| Crystal | Symmetry | System | Theory | Remark | Result |
|---|---|---|---|---|---|
| cerium-doped Hf$_{0.5}$Zr$_{0.5}$O$_{2}$, antipolar orthorhombic phase (Pbca), dopant concentration 12.5% of cation sites | - | in-plane lattice fixed to the polar phase's (001) plane at +2% biaxial strain, most stable orientation of this phase, one Hf$_{14}$Zr$_{14}$Ce$_{4}$O$_{64}$ special quasirandom structure | HSE06 on r2SCAN+rVV10 geometries | not checked against measurements | calculated bandgap (counting any defect levels) 3.86 eV |
| clean Ni(111) | - | C atom (in C2H5S; bonded to 3 H and C) of reacted EtSH (split into C2H5S (on Ni) and H (on Ni)), θ = 1.20 nm⁻² | PBEsol ΔSCF on r2SCAN+rVV10 geometries | its lab check passed, but had no case like this; other products may be lower; the hole is probably overscreened in this small cell | C 1s core-level binding energy relative to E$_{F}$ (calibrated against one experimental peak) 284.75 eV |
| Si$_{0.5}$Ge$_{0.5}$(100) p(2×2) buckled-dimer surface with 6.5 O atoms nm⁻² adsorbed on the initially clean surface | - | surface unit cell of 1.23 nm² | r2SCAN+rVV10 | a rebuilt layer, which a real surface needn't reach; one random arrangement of the alloy | mean Bader charge of lifted surface Si bonded to 4 O from the added atoms, before modification 0.10 e; mean Bader charge on the modified surface, lifted Si bonded to 4 added O 3.34 e |
| amorphous In-Zn-O with In:Zn = 1:2 | - | Zn atom (bonded to 4 O; 2.38 Å from the defect) at interstitial H (charge -1; as a hydroxyl; nearest metals Zn at 2.4 Å, Zn at 2.4 Å, In at 2.6 Å, In at 2.7 Å and Zn at 2.7 Å) | LAK on r2SCAN geometries | such values missed their lab check; a learned potential made the glass; it may ionize in a larger cell; metals trap two of the electrons, and in HSE06 such forms are almost never as stable as charge +1; includes a lasting rearrangement of the glass | C_Q(⁶⁷Zn) -21.8 MHz |
| monoclinic ZrO$_{2}$(-111) hydroxylated to 4.5 bridged OH groups/nm² | - | C atom (bonded to 2 H, C and Al; C-C 1.54 Å, C-Al 1.98 Å) of intact adsorbed AlEt3, θ = 0.75 nm⁻² | r2SCAN ΔSCF on r2SCAN+rVV10 geometries | not checked against measurements; a bond of the surface opens | ΔBE(C 1s) vs. C bonded to 2 H, C and Al in AlEt3(g) -1.75 eV; ΔBE_initial(C 1s) vs. C bonded to 2 H, C and Al in gaseous triethylaluminum -0.94 eV; carbon 1s core-level shift, final-state component, relative to C bonded to 2 H, C and Al in gaseous triethylaluminum (TEAl) -0.81 eV |
| α-aluminium oxide | - | Hf$_\text{Al}$-V$_\text{Al}$ complex, charge 0, spin 1, about C1 symmetry, nucleus: Al with 6 O at 1.82 to 1.98 Å, 1.93 Å from the atom with the most spin, mean of 2 alike | DD-PBE0 on HSE06 geometries | the isotropic part lacks core polarization | ²⁷Al Fermi contact coupling A$_{iso}$ -12.2 MHz; ²⁷Al anisotropic hyperfine constant b (A∥ = a + 2b) 0.67 MHz |
| polar Pca2₁ phase of HfO$_{2}$ with 6.25 cat.% Y and compensating vacancies on 1.56% of O sites, the Y filling adjacent cation planes perpendicular to b in turn | - | zero stress, Hf$_{30}$Y$_{2}$O$_{63}$ supercell, single domain, axis 1 ∥ long axis, axis 3 ∥ P (fluorite reference) | DFT (LDA) | not checked against measurements | piezoelectric coefficient e$_{33}$ -1.59 C m⁻²; piezoelectric coefficient e$_{31}$ -1.18 C m⁻²; piezoelectric coefficient e$_{32}$ -1.42 C m⁻²; piezoelectric coefficient e$_{15}$ -0.14 C m⁻²; piezoelectric coefficient e$_{24}$ 0.67 C m⁻² |
| Si(100)(2×1)-F, one F atop each dimer atom | - | etch step (*Ge)2(*SiF)SiF + F(g) → (*Ge)(*SiF)SiF2 + *Ge• (F• breaking the Si-Ge back bond, from the Si side; Ge in place of two of the site's Si neighbours), surface unit cell of 1.18 nm² | HSE06-D3(BJ)//r2SCAN+rVV10 | not checked against measurements; its electronic state is in doubt | ΔE$_{rxn}$ (separated reactants → product) -3.62 eV |
| an intermediate of the gas-phase ligand exchange RuF5 + SiH2I2 → RuF4I + SiH2FI | - | quartet, whose only reacting bonds are the old Ru-F and the new Si-F | ωB97X-D3(BJ) | - | Si-F bond distance (bond that forms during the reaction) 1.63 Å; Mayer bond index of the Si-F bond that the reaction creates 0.94 |
| clean Pd(111) | - | O atom (in CO; bonded to C) of reacted Mo(CO)6 (split into C5MoO5 (on Pd) and CO (on Pd)), θ = 0.95 nm⁻² | RPBE ΔSCF on r2SCAN+rVV10 geometries | not checked against measurements; other products may be lower | O 1s XPS chemical shift (work function of the adsorbate-free surface added) from O bound to C in gas-phase molybdenum hexacarbonyl -3.73 eV |
| amorphous In-Ga-O with In:Ga = 1:1 | - | O atom (bonded to 2 In and 1 Ga; 3.48 Å from the defect) at an O vacancy (charge +2; the missing O was bonded to 3 Ga; nearest metals Ga at 2.2 Å, Ga at 2.2 Å, Ga at 2.8 Å, Ga at 2.9 Å and Ga at 3.5 Å) | DFT-r2SCAN | such values missed their lab check; a learned potential made the glass | ¹⁷O quadrupole coupling constant (C_Q) 5.11 MHz; electric field gradient asymmetry parameter 0.15 |
| zinc-blende indium(III) phosphide | F-43m, cubic | Se$_\text{P}$-V$_\text{In}$ complex, charge -1, spin 1/2, about Cs symmetry, nucleus: In with 4 P at 2.55 to 2.57 Å, 2.55 Å from the atom with the most spin | DFT-HSE06 | the isotropic part lacks core polarization | A(¹¹⁵In) principal value (smallest in magnitude) -98.4 MHz; principal ¹¹⁵In hyperfine coupling constant of intermediate magnitude -98.8 MHz; ¹¹⁵In hyperfine A-tensor eigenvalue with the largest absolute value -104 MHz |
| ZnInGaO4 | R3m | N on O's site, ordered model, (3 Ga + 1 Zn)-coordinated O site, charge -1, no free-carrier scattering, 1e20 defects/cm³ | r2SCAN + T-matrix and Boltzmann transport | this method missed its lab check on dopants that give free carriers; the defect's scattering is probably a little low; the real, disordered material conducts heat much less well | average phonon-defect relaxation rate 1/τ at 1 THz, force-constant change only 0.076 ns⁻¹; average phonon-defect relaxation rate 1/τ at 1.5 THz, force-constant change only 0.41 ns⁻¹ |
| clean Ru(0001) | - | ordered monolayer of the phosphonic acid C18H39O3P (R-PO(OH)2 → RPO3H* + ½ H2, R = octadecyl), packing density 3.17 molecules/nm², 1 per supercell | optB88-vdW on rev-vdW-DF2 geometries | not checked against measurements | energy change per molecule on reaction of the gas with the uncoated surface (negative if energy is released) -4.06 eV |
| wurtzite AlN | P63mc | B on Al's site next to interstitial H, net spin 0 μB at charge +1 and 1 μB at charge 0 | HSE06 + one-dimensional multiphonon theory | one charge is never the lowest (negative U); other routes probably dominate; such values missed their lab check badly, and real capture can be far faster | σ$_{n}$ (direct multiphonon, 300 K, q = +1) 3.5e-15 cm²; σ$_{n}$ (direct multiphonon, 150 K, q = +1) 6.7e-15 cm²; σ$_{n}$ (direct multiphonon, 450 K, q = +1) 2.7e-15 cm²; nonradiative electron capture coefficient at room temperature, direct multiphonon emission, for a center initially in charge state +1 7.5e-08 cm³/s; apparent activation energy for thermally activated electron capture, from σ$_{n}$(T) near 300 K, capture at charge +1 -0.02 eV |
| Cu substituting for Si at the coincidence interface of B20 CoSi(001) with Ta-terminated WC-type TaN(0001) | - | Γ = 1/1.54 atoms/nm², 8:21 interface supercell, twisted by 0°, TaN lattice strained -0.5% and -1.5% | DFT-r2SCAN | not checked against measurements; an idealized interface, with no sites tried inside the TaN; r2SCAN probably overstates its magnetism; the host has moments that may be an artifact; the interface was relaxed in a higher electronic state; the conductor would break within itself first | surface segregation energy of a substitutional solute from bulk CoSi onto the CoSi fracture surface (< 0 when bound) -0.31 eV |
| formation of Pt(N(CH$_{3}$)$_{2}$)F$_{5}$ and SiH$_{3}$F from PtF$_{6}$ and SiH$_{3}$N(CH$_{3}$)$_{2}$ by gas-phase ligand exchange | - | - | ωB97X-D3(BJ) | - | length of the new silicon–fluorine bond in the second reaction product 1.61 Å; BO_Mayer(Si–F) of the new bond in product 2 1.06; Hirshfeld charge on Si in the second product 0.43 e |
| 4-layer GaSe stack with AbbA BaaB AbbA BaaB stacking | - | stacking sequence read from the bottom up, capital letters denote anions | rev-vdW-DF2 | not checked against measurements; sensitive to the choice of valence shells | van der Waals gap between the facing atomic planes of layers 1 and 2 from the bottom 3.253 Å; van der Waals gap between the facing atomic planes of layers 2 and 3 from the bottom 3.246 Å; van der Waals gap between the facing atomic planes of layers 3 and 4 from the bottom 3.253 Å |
| gaseous Pd(OH)(dmap) | - | name: (1-dimethylamino-2-propoxo)(hydroxo)palladium | G0W0@ωB97X-D3(BJ)//ωB97X-D3(BJ) | not checked against measurements | binding energy of occupied level 19, counted from the highest, with levels of like energy grouped 17.4 eV; binding energy of occupied level 20, counted from the highest, with levels of like energy grouped 19.0 eV; binding energy of occupied level 21, counted from the highest, with levels of like energy grouped 20.8 eV; binding energy of occupied level 22, counted from the highest, with levels of like energy grouped 22.9 eV; binding energy of occupied level 23, counted from the highest, with levels of like energy grouped 23.9 eV; binding energy of occupied level 24, counted from the highest, with levels of like energy grouped 24.2 eV |
| silicon carbodiimide nitride (Si$_{2}$CN$_{4}$) | Aea2, orthorhombic | P$_\text{i}$ defect | DFT-r2SCAN | - | net atomic charge of P from Bader analysis, defect charge state +3 1.90 e; net atomic charge of P from Bader analysis, defect charge state +2 1.31 e; net atomic charge of P from Bader analysis, defect charge state +1 1.47 e; net atomic charge of P from Bader analysis, defect charge state 0 1.08 e; net atomic charge of P from Bader analysis, defect charge state -1 1.37 e; net atomic charge of P from Bader analysis, defect charge state -2 0.85 e |
| one antimony atom incorporated substitutionally on the titanium sublattice 4.2 Å beneath the C49-TiSi$_{2}$(021) surface terminated by silicon | - | lattice constants in the order a < c < b | rev-vdW-DF2 | this method missed its lab check on pure metals; the real surface would probably be partly covered by its own adatoms | substitution energy E$_{sub}$ with SbH$_{3}$ gas minus 3/2 H$_{2}$ as the Sb reservoir and solid Ti as the Ti reservoir 4.31 eV |
| amorphous In-Zn-O with In:Zn = 1:3 | - | Zn atom (bonded to 4 O at 1.87 to 2.09 Å), non-defective cell, melt-quench realization 6 | HSE06 on r2SCAN geometries | such values missed their lab check; a learned potential made the glass | C_Q(⁶⁷Zn) -23.7 MHz |
| rhodium aluminide (RhAl) | Pm-3m, cubic | Nb$_\text{Al}$ defect | PBEsol on r2SCAN geometries | not checked against measurements | solution energy of Nb relative to bulk Nb and bulk Al 2.15 eV |
| the gas-phase insertion Sn(CH3)4 + SiHCl → Sn(SiHClCH3)(CH3)3 | - | - | ωB97X-D3(BJ) | - | d(Sn-C) for the reacting bond of reactant 1 2.14 Å; MBO of the reacting Sn–C bond in reactant 1 1.02; q$_{Hirshfeld}$(Sn) in the first reactant 0.52 e |